First-principles data

lanthanum magnesium tin nitride (La₂MgSnN) in P4/mmm | DFT-r2SCAN | reflectance (450 nm): 46 % | reflectance (550 nm): 42 % | reflectance (633 nm): 46 % | reflectance (650 nm): 48 %
Cu₃SiS₄ in I4̄2m | DFT-r2SCAN | reflectance (450 nm): 19 % | reflectance (550 nm): 15 % | reflectance (633 nm): 11 % | reflectance (650 nm): 10 %
La2ScNiIr2Sn3 in Amm2 | DFT-r2SCAN | reflectance (450 nm): 51 % | reflectance (550 nm): 52 % | reflectance (633 nm): 53 % | reflectance (650 nm): 54 %
SrLaAg2 in Amm2 | DFT-r2SCAN | reflectance (450 nm): 46 % | reflectance (550 nm): 49 % | reflectance (633 nm): 51 % | reflectance (650 nm): 54 %
intermetallic NdAu₂In₄ in Pnma | DFT-r2SCAN | reflectance (450 nm): 66 % | reflectance (550 nm): 63 % | reflectance (633 nm): 62 % | reflectance (650 nm): 62 %
Mo2Ga4Al3 in C2/m | DFT-r2SCAN | reflectance (450 nm): 50 % | reflectance (550 nm): 49 % | reflectance (633 nm): 47 % | reflectance (650 nm): 47 %
intermetallic Ta₂MnRh in P4/mmm | DFT-r2SCAN | reflectance (450 nm): 58 % | reflectance (550 nm): 57 % | reflectance (633 nm): 56 % | reflectance (650 nm): 56 %
intermetallic Pd₄In₃Sn in Im3̄m | DFT-r2SCAN | reflectance (450 nm): 44 % | reflectance (550 nm): 63 % | reflectance (633 nm): 65 % | reflectance (650 nm): 66 %